DFT results

C12H14Cl2N2Pd (P-1); r²SCAN+rVV10; effective mass of electrons 28.00 m₀
Cs3La2YTe6 (C2/m); r²SCAN+rVV10; effective mass of electrons 0.54 m₀
ZrHSeBr (R3m); r²SCAN+rVV10; effective mass of electrons 0.98 m₀
Ni3Zn2O8 (P63mc); r²SCAN+U; effective mass of electrons 1.20 m₀